Compound  Space group  Case  Method  Result  expt.
SrGa2SbH2  P1  without spin polarization  r²SCAN  ρ_calc 4.65 g/cm³; cohesion energy 2.89 eV/atom  -
SrMg3Sb2H2  P-3m1  -  r²SCAN  ρ_calc 3.81 g/cm³; E_hull (compound itself excluded from the hull) 171 meV/atom  -
stannite-type Cu2ZnSiTe4  -  -  r²SCAN  ρ_calc 5.71 g/cm³; E_hull (compound itself excluded from the hull) 9 meV/atom; cohesion energy 3.11 eV/atom  density = 5.77 g/cm³ (stannite, 300 K, X-ray)
Bi3TeI  R3m  -  r2SCAN+rVV10  ρ_calc 7.78 g/cm³; E_hull (compound itself excluded from the hull) 18 meV/atom; cohesion energy 2.52 eV/atom  -